DFT results

- Cd3ZnSe4 in P-43m: HSE computed band gap 1.70 eV
- triclinic GeNb₇S₁₆ in P-1, triclinic: r2SCAN+rVV10 formation energy from the elements -1.05 eV atom⁻¹
- trigonal CaGaAlSi in P-3m1, trigonal: GGA-PBEsol modulus of rigidity 35 GPa, Young's modulus of elasticity 88 GPa
- AcNiZn in Pnma: r²SCAN total magnetic moment per atom 0.00 Bohr magnetons per atom
- monoclinic tricalcium orthophosphate in P2₁/c, monoclinic: HSE computed min. direct gap 7.06 eV
- trigonal Si₁₉C₂₀ in P31m, trigonal: DD-r2SCANH computed band gap 2.95 eV
- tetragonal Ni(BF₄)F (111) in P4/n, tetragonal: r2SCAN+U+rVV10 surface energy per unit area 0.67 J m⁻²
- tetragonal tritin tetraoxide in P4₂/mbc, tetragonal: HSE computed min. direct gap 2.47 eV, theoretical density 5.94 g cm⁻³, energy relative to the most stable decomposition products 39 meV atom⁻¹
- monoclinic YDS in P2₁/m, monoclinic: HSE computed band gap 7.10 eV
- trigonal Na₂Hf₆P₃Te₆ in P-31m, trigonal: r2SCAN+rVV10 mean atomic volume 24.6 Å3/atom
- tetragonal AgAlSiSe₄ in I-4, tetragonal: r2SCAN+rVV10 computed band gap 2.56 eV
- ZnAl12 in P63/m: r²SCAN bulk modulus B 91 GPa